Task: estimate the B2GP-PLYP-D3(BJ)//ωB97X-D3(BJ) result for the gas-phase dissociative electron attachment e⁻ + NiF(iPr-amd) → Ni(iPr-amd) + F⁻ (iPr-amd: N,N'-diisopropylacetamidinato) (remark: not checked against measurements).
Answer: thermodynamic threshold energy at 0 K 1.21 eV